DFT results

W$_2$AlC (10$\bar{1}$2) [P6$_3$/mmc, #194] was studied in r²SCAN, where its surface energy equals 2.10 J/m2.
Within HSE06, tetragonal ZrOS is found to have a calculated band gap of 1.60 eV.
Within RPBE against the same mixture relaxed again, Ti$_2$ZnN [Cmcm, #63] (compare: mixture) is found to have an energy in RPBE above the mixture of its competing phases of -19 meV per atom.
Rb$_2$ZnAlF$_7$ [Imma, #74] was studied in r²SCAN+U, scaled to measurement, where its energy of Mn²⁺'s emission from r2SCAN+U equals 2.30 eV.
Within r²SCAN+rVV10, Sc5Ga3 [I4/mcm] (remark: the magnetic order is undecided) is found to have a net moment of 0.10 μB/atom.
Within r²SCAN+rVV10, CuGa$_{11}$Se$_{30}$ [P1, #1] is found to have a volume of 25.1 Å³/atom.
HfPtZn$_2$ [F$\bar{4}$3m, #216] was studied in r²SCAN, where its volume equals 15.9 Å³/atom.
Within HSE06, Nd4Zr3TiO14 [R-3m] (remark: 4f levels left out) is found to have a calculated least direct gap of 4.90 eV and a calculated band gap with spin-orbit coupling of 4.90 eV.
Within HSE06, murdochite-type Ni$_6$MnO$_8$ is found to have a calculated band gap of 3.40 eV.
Zn$_7$Hf$_8$VF$_{48}$ [R$\bar{3}$, #148] was studied in PBE0, where its energy of formation equals -3.47 eV/atom.
Within r²SCAN, a neutral Ca vacancy in Li2CaAg2 [P4/mmm] is found to have a change of the net moment by a vacancy of 0.00 μB.
ZrTeS [P3m1] was studied in r²SCAN+rVV10, where its volume equals 27.0 Å³/atom.
La$_2$Ni$_2$In [P4/mbm, #127] was studied in r²SCAN, where its shear modulus equals 27 GPa and its Young's modulus equals 72 GPa.
orthorhombic CaZrO$_3$ was studied in r²SCAN (remark: without LO-TO splitting), where its top optical phonon equals 770 cm-1.
ordered Hg$_{0.25}$Zn$_{0.75}$O [Pmn2$_1$, #31] was studied in r²SCAN, where its electronic permittivity by r2SCAN equals 9.01.
Ta$_2$Nb$_2$C$_3$ (10$\bar{1}$4) [R$\bar{3}$m, #166] was studied in r²SCAN, where its work function equals 3.56 eV.